{"compound": "Sc₂In₄O₉", "space_group": "P-3c1", "system": "vacant O site (Va_O), 12g site at (0.04, 0.36, 0.92), under growth conditions most favorable to the defect", "method": "r2SCAN with HSE06 band edges", "remark": "further charges may be stable", "formation energy at the VBM for charge state +2 [eV]": -3.62, "formation energy at the VBM for charge state +1 [eV]": -0.98, "formation energy at the VBM for charge state 0 [eV]": 1.79}
{"compound": "ferroelectric orthorhombic hafnium(IV) oxide", "system": "Ti-for-Hf substitution (Ti_Hf)", "method": "r2SCAN with HSE06 band edges", "remark": "further charges may be stable", "(2+/0) thermodynamic transition level above the valence band edge [eV]": 0.74, "(2+/0) thermodynamic transition level below the conduction band edge [eV]": 5.35, "(0/-) thermodynamic transition level above the valence band edge [eV]": 3.94, "(0/-) thermodynamic transition level below the conduction band edge [eV]": 2.15, "(-/2-) thermodynamic transition level above the valence band edge [eV]": 4.97, "(-/2-) thermodynamic transition level below the conduction band edge [eV]": 1.11}